compound, space group, functional, constant-volume thermal pressure coefficient at room temperature from the r2SCAN functional [MPa/K], mode-averaged Grüneisen parameter at room temperature calculated with the r²SCAN functional, direction-averaged linear expansion coefficient α_L(300 K) computed with the r2SCAN functional [10⁻⁶/K]
Bi2Sn4Se7, C2/m, "r2SCAN+rVV10, quasi-harmonic to first order", 2.27, 1.58, 20.1